First-principles data

| Compound | Space group | Case | Method | ¹³C isotropic hyperfine parameter a_iso [MHz] | Dipolar ¹³C hyperfine coupling constant T (A∥ = a_iso + 2T) [MHz] | Spin density integrated over the atom's Voronoi cell [electrons] |
|---|---|---|---|---|---|---|
| C | Fd-3m | Fe on C's site, charge +1, spin 1/2, about D2d symmetry, nucleus: C with 4 C at 1.54 Å, 3.56 Å from the atom with the most spin, mean of 2 alike | DD-PBE0 on HSE06 geometries | 0.33 | 0.53 | 0.000 |